DFT results

BaAg2Bi2 (P21/m)
functional: PBEsol
softest optical mode frequency at q = 0 (negative if unstable): 32.38 cm^-1

tetragonal Co₃Ni₂Si₅ (P4/mmm, #123)
functional: PBEsol
softest optical mode frequency at q = 0 (negative if unstable): 68.67 cm^-1

tetragonal VWSi₄ (P4/mmm, #123)
functional: PET-MAD-S 1.6 (machine-learned potential)
softest optical mode frequency at q = 0 (negative if unstable): 196.1 cm^-1

tetragonal Mn₃Fe₄ (I4mm, #107)
functional: MEAM (force field)
softest optical mode frequency at q = 0 (negative if unstable): 66.82 cm^-1

orthorhombic Au₃In₂Bi (Cmcm, #63)
functional: PBEsol
softest optical mode frequency at q = 0 (negative if unstable): 38.02 cm^-1

tetragonal Ba₂InO₄ (I4/mmm, #139)
functional: PBEsol
softest optical mode frequency at q = 0 (negative if unstable): 74.74 cm^-1

monoclinic ZrVSe₄ (P2/m, #10)
functional: rVV10
softest optical mode frequency at q = 0 (negative if unstable): 79.98 cm^-1

cubic SnPtGe (F-43m, #216)
functional: PBEsol
softest optical mode frequency at q = 0 (negative if unstable): 137.4 cm^-1

trigonal Ge₃SeTe₂ (P3m1, #156)
functional: PBEsol
softest optical mode frequency at q = 0 (negative if unstable): 64.83 cm^-1

tetragonal RaSr₂F₆ (I4/mmm, #139)
functional: PET-MAD-S 1.6+D3(BJ) (machine-learned potential)
softest optical mode frequency at q = 0 (negative if unstable): 73.55 cm^-1

rhombohedral CoNiCu₃ (R3m, #160)
functional: MACE-MPA-0 (machine-learned potential)
softest optical mode frequency at q = 0 (negative if unstable): 70.72 cm^-1

trigonal NaAg₂TlSe₂ (P-3m1, #164)
functional: SevenNet-0 (machine-learned potential)
softest optical mode frequency at q = 0 (negative if unstable): 22.51 cm^-1